Calculated properties

GaAl2N3 (P4/nmm) (+1.2% biaxial strain in the (110) plane) was studied in DFT (r2SCAN), where its cell parameter a equals 2.902 angstrom, its c-axis length equals 12.48 angstrom, its calculated density equals 5.238 g/cm³, its mean nearest-neighbour distance equals 2.020 angstrom, its shortest Al nearest-neighbour distance equals 2.012 angstrom and its longest Al–neighbour distance in the first coordination sphere equals 2.093 angstrom.